[r2SCAN meta-GGA] indium monoselenide, two-dimensional (2D) nanosheet, two stacked monolayers, same orientation, selenium over hollow sites: electron affinity (EA) = 4.5 eV